## CoNi2CuAl4 (space group R-3m, no. 166), neutral Cu-site vacancy, 32-atom cell, chemical potentials of the pure elements
r2SCAN+rVV10 results
energy of formation: 0.19 eV

## Co3NiSe4S4 (space group C2/m)
HSE06 hybrid DFT results
remark: doubtful: it includes the strain energy of another functional's geometry
Co3NiSe8–Co3NiS8 mixing energy (C2/m endmembers as reference): -3.896 meV/atom

## Ta5W (space group Cmmm, no. 65), neutral Ta-on-W antisite defect, supercell of 24 atoms, under tantalum-rich conditions
DFT (PBEsol) results
energy of formation: 0.05 eV

## In3GaAl2AsP5 (space group Cm, no. 8)
PET-OMAD-S (machine-learned potential) results
atomic volume: 23.2 A^3/atom